{"compound": "Pt3Sn4", "space_group": "R-3m", "method": "PBEsol with spin–orbit coupling", "(1/ρ)(dρ/dT) at 300 K [% per K]": 0.34, "volume resistivity at 77 K [μΩ·cm]": 3.4, "ρ_wire (8 nm, 300 K, best of three axes) [μΩ·cm]": 26, "300 K current-weighted mean free path of conduction electrons [nm]": 9.2, "Drude scattering time τ at 300 K [fs]": 9.5, "κe (Wiedemann–Franz, 300 K) [W/mK]": 46}
{"compound": "Pb", "space_group": "Fm-3m, #225", "method": "PBEsol with spin–orbit coupling", "(1/ρ)(dρ/dT) at 300 K [% per K]": 0.34, "volume resistivity at 77 K [μΩ·cm]": 5.3, "ρ_wire (8 nm, 300 K, best of three axes) [μΩ·cm]": 34, "300 K current-weighted mean free path of conduction electrons [nm]": 4.2, "Drude scattering time τ at 300 K [fs]": 2.9, "κe (Wiedemann–Franz, 300 K) [W/mK]": 34}
{"compound": "Nb6Zn7", "space_group": "R-3m, #166", "method": "r2SCAN", "(1/ρ)(dρ/dT) at 300 K [% per K]": 0.37, "volume resistivity at 77 K [μΩ·cm]": 6.7, "ρ_wire (8 nm, 300 K, best of three axes) [μΩ·cm]": 53, "300 K current-weighted mean free path of conduction electrons [nm]": 7.3, "Drude scattering time τ at 300 K [fs]": 20, "κe (Wiedemann–Franz, 300 K) [W/mK]": 15}
{"compound": "Ru2Si", "space_group": "Pnma, #62", "method": "r2SCAN", "(1/ρ)(dρ/dT) at 300 K [% per K]": 0.38, "volume resistivity at 77 K [μΩ·cm]": 5.2, "ρ_wire (8 nm, 300 K, best of three axes) [μΩ·cm]": 35, "300 K current-weighted mean free path of conduction electrons [nm]": 3.6, "Drude scattering time τ at 300 K [fs]": 9.5, "κe (Wiedemann–Franz, 300 K) [W/mK]": 19}
{"compound": "Zr6Pt7Al16", "space_group": "Fm-3m", "method": "r2SCAN", "(1/ρ)(dρ/dT) at 300 K [% per K]": 0.37, "volume resistivity at 77 K [μΩ·cm]": 11, "ρ_wire (8 nm, 300 K, best of three axes) [μΩ·cm]": 110, "300 K current-weighted mean free path of conduction electrons [nm]": 6.1, "Drude scattering time τ at 300 K [fs]": 9.8, "κe (Wiedemann–Franz, 300 K) [W/mK]": 11}
{"compound": "α-Ti3SiC2", "method": "r2SCAN", "(1/ρ)(dρ/dT) at 300 K [% per K]": 0.44, "volume resistivity at 77 K [μΩ·cm]": 1.7, "ρ_wire (8 nm, 300 K, best of three axes) [μΩ·cm]": 33, "300 K current-weighted mean free path of conduction electrons [nm]": 9.1, "Drude scattering time τ at 300 K [fs]": 14, "κe (Wiedemann–Franz, 300 K) [W/mK]": 39}
{"compound": "ZrTa2N", "space_group": "P4/nmm, #129", "method": "PBEsol with spin–orbit coupling", "(1/ρ)(dρ/dT) at 300 K [% per K]": 0.37, "volume resistivity at 77 K [μΩ·cm]": 5.1, "ρ_wire (8 nm, 300 K, best of three axes) [μΩ·cm]": 39, "300 K current-weighted mean free path of conduction electrons [nm]": 4.3, "Drude scattering time τ at 300 K [fs]": 8.5, "κe (Wiedemann–Franz, 300 K) [W/mK]": 23}
{"compound": "Ta2V3Si", "space_group": "P6_3/mmc, #194", "method": "r2SCAN", "(1/ρ)(dρ/dT) at 300 K [% per K]": 0.38, "volume resistivity at 77 K [μΩ·cm]": 9.9, "ρ_wire (8 nm, 300 K, best of three axes) [μΩ·cm]": 59, "300 K current-weighted mean free path of conduction electrons [nm]": 2.0, "Drude scattering time τ at 300 K [fs]": 5.6, "κe (Wiedemann–Franz, 300 K) [W/mK]": 9.9}
{"compound": "purple plague (AuAl2)", "space_group": "Fm-3m, #225", "method": "r2SCAN", "(1/ρ)(dρ/dT) at 300 K [% per K]": 0.39, "volume resistivity at 77 K [μΩ·cm]": 0.74, "ρ_wire (8 nm, 300 K, best of three axes) [μΩ·cm]": 16, "300 K current-weighted mean free path of conduction electrons [nm]": 18, "Drude scattering time τ at 300 K [fs]": 14, "κe (Wiedemann–Franz, 300 K) [W/mK]": 120}
{"compound": "Zr3Zn3C", "space_group": "Fd-3m", "method": "r2SCAN", "(1/ρ)(dρ/dT) at 300 K [% per K]": 0.38, "volume resistivity at 77 K [μΩ·cm]": 32, "ρ_wire (8 nm, 300 K, best of three axes) [μΩ·cm]": 260, "300 K current-weighted mean free path of conduction electrons [nm]": 1.5, "Drude scattering time τ at 300 K [fs]": 6.8, "κe (Wiedemann–Franz, 300 K) [W/mK]": 3.2}
{"compound": "Cr3Si-type Nb3Pt", "method": "PBEsol with spin–orbit coupling", "(1/ρ)(dρ/dT) at 300 K [% per K]": 0.35, "volume resistivity at 77 K [μΩ·cm]": 50, "ρ_wire (8 nm, 300 K, best of three axes) [μΩ·cm]": 300, "300 K current-weighted mean free path of conduction electrons [nm]": 0.78, "Drude scattering time τ at 300 K [fs]": 3.2, "κe (Wiedemann–Franz, 300 K) [W/mK]": 2.6}
{"compound": "Mg3Co2Ga7", "space_group": "C2/c, #15", "method": "PBEsol", "(1/ρ)(dρ/dT) at 300 K [% per K]": 0.36, "volume resistivity at 77 K [μΩ·cm]": 6.3, "ρ_wire (8 nm, 300 K, best of three axes) [μΩ·cm]": 41, "300 K current-weighted mean free path of conduction electrons [nm]": 5.7, "Drude scattering time τ at 300 K [fs]": 12, "κe (Wiedemann–Franz, 300 K) [W/mK]": 19}
{"compound": "Ba3BiO", "space_group": "Pm-3m, #221", "method": "PBEsol with spin–orbit coupling", "(1/ρ)(dρ/dT) at 300 K [% per K]": 0.35, "volume resistivity at 77 K [μΩ·cm]": 8.4, "ρ_wire (8 nm, 300 K, best of three axes) [μΩ·cm]": 61, "300 K current-weighted mean free path of conduction electrons [nm]": 5.8, "Drude scattering time τ at 300 K [fs]": 11, "κe (Wiedemann–Franz, 300 K) [W/mK]": 18}
{"compound": "Hf2Au", "space_group": "I4/mmm, #139", "method": "PBEsol with spin–orbit coupling", "(1/ρ)(dρ/dT) at 300 K [% per K]": 0.34, "volume resistivity at 77 K [μΩ·cm]": 7.2, "ρ_wire (8 nm, 300 K, best of three axes) [μΩ·cm]": 53, "300 K current-weighted mean free path of conduction electrons [nm]": 7.6, "Drude scattering time τ at 300 K [fs]": 11, "κe (Wiedemann–Franz, 300 K) [W/mK]": 23}
{"compound": "Zr4Al3", "space_group": "P6/mmm", "method": "r2SCAN", "(1/ρ)(dρ/dT) at 300 K [% per K]": 0.37, "volume resistivity at 77 K [μΩ·cm]": 3.0, "300 K current-weighted mean free path of conduction electrons [nm]": 8.3, "Drude scattering time τ at 300 K [fs]": 14, "κe (Wiedemann–Franz, 300 K) [W/mK]": 32, "Drude plasma energy [eV]": 3.9}
{"compound": "Ca2NiPdZn", "space_group": "Imm2, #44", "method": "r2SCAN", "(1/ρ)(dρ/dT) at 300 K [% per K]": 0.35, "volume resistivity at 77 K [μΩ·cm]": 2.0, "ρ_wire (8 nm, 300 K, best of three axes) [μΩ·cm]": 15, "300 K current-weighted mean free path of conduction electrons [nm]": 12, "Drude scattering time τ at 300 K [fs]": 18, "κe (Wiedemann–Franz, 300 K) [W/mK]": 65}
{"compound": "CuAuSn", "space_group": "I4/mmm", "method": "PBEsol with spin–orbit coupling", "(1/ρ)(dρ/dT) at 300 K [% per K]": 0.34, "volume resistivity at 77 K [μΩ·cm]": 2.4, "ρ_wire (8 nm, 300 K, best of three axes) [μΩ·cm]": 21, "300 K current-weighted mean free path of conduction electrons [nm]": 10, "Drude scattering time τ at 300 K [fs]": 8.9, "κe (Wiedemann–Franz, 300 K) [W/mK]": 66}
{"compound": "Cu6Zn", "space_group": "R-3, #148", "method": "r2SCAN", "(1/ρ)(dρ/dT) at 300 K [% per K]": 0.36, "volume resistivity at 77 K [μΩ·cm]": 0.36, "ρ_wire (8 nm, 300 K, best of three axes) [μΩ·cm]": 9.9, "300 K current-weighted mean free path of conduction electrons [nm]": 30, "Drude scattering time τ at 300 K [fs]": 25, "κe (Wiedemann–Franz, 300 K) [W/mK]": 320}
{"compound": "eta-TiNi3", "space_group": "P6_3/mmc, #194", "method": "r2SCAN", "(1/ρ)(dρ/dT) at 300 K [% per K]": 0.39, "volume resistivity at 77 K [μΩ·cm]": 2.4, "ρ_wire (8 nm, 300 K, best of three axes) [μΩ·cm]": 63, "300 K current-weighted mean free path of conduction electrons [nm]": 32, "Drude scattering time τ at 300 K [fs]": 54, "κe (Wiedemann–Franz, 300 K) [W/mK]": 31}
{"compound": "La2MgNi2", "space_group": "P4/mbm, #127", "method": "r2SCAN", "(1/ρ)(dρ/dT) at 300 K [% per K]": 0.34, "volume resistivity at 77 K [μΩ·cm]": 15, "ρ_wire (8 nm, 300 K, best of three axes) [μΩ·cm]": 70, "300 K current-weighted mean free path of conduction electrons [nm]": 2.8, "Drude scattering time τ at 300 K [fs]": 6.6, "κe (Wiedemann–Franz, 300 K) [W/mK]": 11}
{"compound": "shandite-type Ni3In2S2", "method": "r2SCAN", "(1/ρ)(dρ/dT) at 300 K [% per K]": 0.38, "volume resistivity at 77 K [μΩ·cm]": 3.8, "ρ_wire (8 nm, 300 K, best of three axes) [μΩ·cm]": 40, "300 K current-weighted mean free path of conduction electrons [nm]": 8.9, "Drude scattering time τ at 300 K [fs]": 18, "κe (Wiedemann–Franz, 300 K) [W/mK]": 29}
{"compound": "Pd3Ga7", "space_group": "Im-3m, #229", "method": "r2SCAN", "(1/ρ)(dρ/dT) at 300 K [% per K]": 0.35, "volume resistivity at 77 K [μΩ·cm]": 3.5, "ρ_wire (8 nm, 300 K, best of three axes) [μΩ·cm]": 42, "300 K current-weighted mean free path of conduction electrons [nm]": 11, "Drude scattering time τ at 300 K [fs]": 10, "κe (Wiedemann–Franz, 300 K) [W/mK]": 42}
{"compound": "DyPd2Si2", "space_group": "I4/mmm", "method": "r2SCAN", "(1/ρ)(dρ/dT) at 300 K [% per K]": 0.37, "volume resistivity at 77 K [μΩ·cm]": 2.4, "ρ_wire (8 nm, 300 K, best of three axes) [μΩ·cm]": 16, "300 K current-weighted mean free path of conduction electrons [nm]": 8.4, "Drude scattering time τ at 300 K [fs]": 11, "κe (Wiedemann–Franz, 300 K) [W/mK]": 51}
{"compound": "Sr3Mg3In8", "space_group": "Immm, #71", "method": "r2SCAN", "(1/ρ)(dρ/dT) at 300 K [% per K]": 0.35, "volume resistivity at 77 K [μΩ·cm]": 6.9, "ρ_wire (8 nm, 300 K, best of three axes) [μΩ·cm]": 50, "300 K current-weighted mean free path of conduction electrons [nm]": 8.2, "Drude scattering time τ at 300 K [fs]": 11, "κe (Wiedemann–Franz, 300 K) [W/mK]": 22}